Simulation summary

Compound & Symmetry & Functional & Imaginary part of the film's refractive index at 365 nm & Optical constant n of the film at a wavelength of 365 nm \\
\hline
hexagonal intermetallic Ca3Gd2Bi3 & P63/mcm & r²SCAN, with independent particles & 2.25 & 2.73 \\
tetragonal palladium tin antimonide (Pd6SnSb) & P4/mmm & r²SCAN, with independent particles & 2.22 & 1.91 \\
CaCu5-type YNi5 & - & r²SCAN, with independent particles & 2.63 & 1.78 \\
LuY3N4 & Cmmm & r²SCAN with the gap of HSE06, with independent particles & 0.89 & 2.62 \\
monoclinic titanium niobium carbide (Ti5NbC3) & C2/m & r²SCAN+rVV10, with independent particles & 2.27 & 2.79 \\
tetragonal niobium selenide (Nb5Se4) & I4/m & r²SCAN, with independent particles & 2.41 & 2.37 \\
β-BaVSi2O7 & - & r²SCAN+U with the gap of HSE06, with independent particles & 0.00 & 1.81 \\
tetragonal magnesium platinum germanide (MgPt7Ge2) & I4/mmm & r²SCAN, with independent particles & 2.81 & 1.91 \\
In5Se8 & F-43m & r²SCAN+rVV10, with independent particles & 0.76 & 3.40 \\
CoPt3 & Pm-3m & r²SCAN, with independent particles & 3.29 & 1.67 \\
Ni5O6 & C2/m & r²SCAN+U with the gap of HSE06, with independent particles & 1.35 & 2.37 \\
monoclinic Cu2SiTe3 & Cc & r²SCAN+rVV10 with the gap of HSE06, with independent particles & 1.66 & 3.17 \\
tetragonal intermetallic Sc4CoPt & I422 & r²SCAN, with independent particles & 2.17 & 2.10 \\
rhombohedral intermetallic Mg2Zn17 & R-3m & r²SCAN, with independent particles & 4.07 & 0.95 \\
Heusler Ni2ZrIn & - & r²SCAN, with independent particles & 2.26 & 3.24 \\
AlGeO3 & R-3 & r²SCAN with the gap of HSE06, with independent particles & 0.07 & 2.05 \\
HgTe & F-43m & r²SCAN+rVV10, with independent particles & 1.36 & 2.64 \\
trigonal intermetallic Fe2Co3Ga & P-3m1 & r²SCAN, with independent particles & 3.31 & 2.37 \\
cubic copper titanium selenide (CuTi4Se8) & F-43m & r²SCAN+rVV10, with independent particles & 1.48 & 2.90 \\
BaAu10Pb & Pmmm & r²SCAN, with independent particles & 2.22 & 1.93 \\
Ho2Ni5B4 & C2/m & r²SCAN, with independent particles & 2.33 & 2.26 \\
hexagonal intermetallic GdCdSn & P63/mmc & r²SCAN, with independent particles & 2.70 & 2.68 \\
orthorhombic Ag2SiO3 & P212121 & r²SCAN with the gap of HSE06, with independent particles & 0.12 & 2.23 \\
tetragonal intermetallic Sc4CoRu & I422 & r²SCAN, with independent particles & 2.81 & 2.46 \\